{"compound": "alpha-aluminum oxide", "space_group": "R-3c", "system": "Hf–vacancy defect pair (Hf_Al–V_O)", "method": "HSE06", "pairing energy (energy released on pairing) for (Hf_Al–V_O)^+3 formed from Hf_Al^+1 + V_O^+2 [eV]": -1.10, "pairing energy (energy released on pairing) for (Hf_Al–V_O)^+2 formed from Hf_Al^+1 + V_O^+1 [eV]": -0.20, "pairing energy (energy released on pairing) for (Hf_Al–V_O)^+1 formed from Hf_Al^+1 + V_O^0 [eV]": 0.53, "pairing energy (energy released on pairing) for (Hf_Al–V_O)^0 formed from Hf_Al^0 + V_O^0 [eV]": 1.85, "pairing energy (energy released on pairing) for (Hf_Al–V_O)^-1 formed from Hf_Al^-1 + V_O^0 [eV]": 2.72, "pairing energy (energy released on pairing) for (Hf_Al–V_O)^-2 formed from Hf_Al^-1 + V_O^-1 [eV]": 3.34}
{"compound": "beta-NaFeO2-type lithium indium selenide", "system": "Se-site vacancy, crystallographic site 4a located at 0.08, 0.63, 0.38", "method": "DD-RSH-CAM", "ε(+2/0) − Ev [eV]": 1.51, "Ec − ε(+2/0) [eV]": 1.79, "ε(0/-1) − Ev [eV]": 3.12, "Ec − ε(0/-1) [eV]": 0.19, "ε(-1/-2) − Ev [eV]": 3.24, "Ec − ε(-1/-2) [eV]": 0.06}
{"compound": "PbSnIBr3", "space_group": "Cmcm", "method": "r2SCAN+rVV10", "atomic volume [Å3/atom]": 37.9}
{"compound": "Co3GaAl2", "space_group": "P4/mmm", "system": "(110) surface, ending in Co3GaAl2 over Co3GaAl2", "method": "r2SCAN", "workfunction [eV]": 4.69}
{"compound": "rutile GeO2", "space_group": "P42/mnm", "system": "Al on Ge's site next to Ga on Ge's site", "method": "HSE06", "remark": "the host may rearrange around Al_Ge–Ga_Ge(+1); shallow levels aren't counted", "highest thermodynamically stable charge state [e]": 1}
{"compound": "cuprite copper(I) oxide", "system": "Cl–Cl defect pair (Cl_O–Cl_O)", "method": "r2SCAN", "pairing energy (energy released on pairing) for (Cl_O–Cl_O)^+2 formed from Cl_O^+1 + Cl_O^+1 [eV]": 0.42}
{"compound": "Zr5Ge2.25Ga0.75", "space_group": "P6_3/mcm", "system": "randomly mixed alloy", "method": "r2SCAN", "mixing energy [meV per atom]": -9.8, "Ω (regular solution model) [eV per shared site]": -0.139, "net magnetic spin moment μ_spin [μB per atom]": 0.00, "calculated density [g cm⁻³]": 6.98, "relative excess volume V^E/V_Vegard [%]": -0.1}
{"compound": "orthorhombic RuTmB2", "space_group": "Pnma", "system": "(001) slab, Ru termination above Tm", "method": "r2SCAN", "workfunction [eV]": 3.17}
{"compound": "Sr2Zr3O8", "space_group": "C2/m", "system": "Sr vacancy", "method": "r2SCAN with HSE06 band edges", "ε(-1/-2) − Ev [eV]": 1.54, "Ec − ε(-1/-2) [eV]": 3.97}
{"compound": "hexagonal Zn3Pt2La", "space_group": "P6/mmm", "system": "(0001) slab, half a plane of Zn termination above LaPt2", "method": "r2SCAN", "Δz of surface Zn (positive away from the slab center) [Å]": -0.14}
{"compound": "Fe2MnGa", "space_group": "I4/mmm", "system": "(101) surface, ending in Fe over Ga", "method": "r2SCAN", "workfunction [eV]": 3.79}
{"compound": "luzonite-type GaIn3As4", "space_group": "P-43m", "system": "Si substitutional on Ga, in the growth regime where the defect forms most readily", "method": "r2SCAN+rVV10 with HSE06 band edges", "formation energy ΔEf with the Fermi level at the center of the bandgap [eV]": 0.05}
{"compound": "orthorhombic Cu2GeSeS2", "space_group": "Imm2", "system": "(010) slab, Cu termination above S", "method": "r2SCAN", "workfunction [eV]": 4.64}
{"compound": "KLi2AsSe4", "space_group": "I-42m", "system": "As on Li's site", "method": "r2SCAN+rVV10 with HSE06 band edges", "remark": "further charges may be stable", "unpaired electron count at charge +2": 0.00, "unpaired electron count at charge +1": 1, "unpaired electron count at charge 0": 0.00}
{"compound": "MgZn2Te3", "space_group": "Cc", "system": "interstitial Zn", "method": "r2SCAN+rVV10 with HSE06 band edges", "remark": "further charges may be stable", "ε(+2/0) − Ev [eV]": 1.22, "Ec − ε(+2/0) [eV]": 1.37}
{"compound": "hexagonal gallium selenide", "space_group": "P-6m2", "system": "H in an interstitial position, in the growth regime where the defect forms most readily", "method": "r2SCAN+rVV10 with HSE06 band edges", "defect formation energy ΔHD,q (q = +1, EF = EV) [eV]": 1.19, "defect formation energy ΔHD,q (q = 0, EF = EV) [eV]": 2.26, "defect formation energy ΔHD,q (q = -1, EF = EV) [eV]": 2.68}